Computed values

orthorhombic Mg2ScSn3(010) surface [Cmmm, orthorhombic], t_film = 21.4 Å by BEEF-vdW → density of states within about 0.2 eV of the Fermi energy 0.524 states/eV per atom
rhombohedral CoPt3(11-20) surface [R-3m, rhombohedral], t_film = 5.4 Å by PBEsol → density of states within about 0.2 eV of the Fermi energy 1.414 states/eV per atom, near-EF spin polarization -18.41 %, maximum atom-resolved spin moment 2.124 Bohr magnetons
trigonal Hf3ZrBi2P2(11-20) surface [P3m1, trigonal], t_film = 9.5 Å by PBEsol → density of states within about 0.2 eV of the Fermi energy 0.485 states/eV per atom
hcp Sn [P63/mmc] by HSE03+SOC → density of states within about 0.2 eV of the Fermi energy 0.469 states/eV per atom, ⟨vF⟩ 13.38 10⁵ m/s
cubic MgZrPtPd(110) surface [F-43m, cubic], t_film = 6.9 Å by r2SCAN (remark: doubtful) → density of states within about 0.2 eV of the Fermi energy 0.665 states/eV per atom
trigonal PdNi2(10-10) surface [P-3m1, trigonal], t_film = 9.0 Å by HSE06 → density of states within about 0.2 eV of the Fermi energy 0.284 states/eV per atom, near-EF spin polarization -19.45 %, maximum atom-resolved spin moment 1.375 Bohr magnetons
tetragonal LaCoPdSb2(110) surface [P4/nmm, tetragonal], t_film = 4.5 Å by PBEsol → density of states within about 0.2 eV of the Fermi energy 0.751 states/eV per atom
vanadium metal (V), slab model of the (111) surface, with a thickness of about 8 Å by HSE06 → density of states within about 0.2 eV of the Fermi energy 0.858 states/eV per atom
monoclinic Co3AlSi5(110) surface [C2/c, monoclinic], t_film = 9.7 Å by HSEsol → density of states within about 0.2 eV of the Fermi energy 0.357 states/eV per atom
tetragonal Ba2Y2Bi2S(100) surface [I4/mmm, tetragonal], t_film = 7.7 Å by r2SCAN → density of states within about 0.2 eV of the Fermi energy 0.666 states/eV per atom
orthorhombic Ti3MoRh [Cmcm, orthorhombic] by HSE12s → density of states within about 0.2 eV of the Fermi energy 0.819 states/eV per atom
cubic TaW2Mo(110) surface [Fm-3m, cubic], t_film = 6.7 Å by AM05 → density of states within about 0.2 eV of the Fermi energy 1.057 states/eV per atom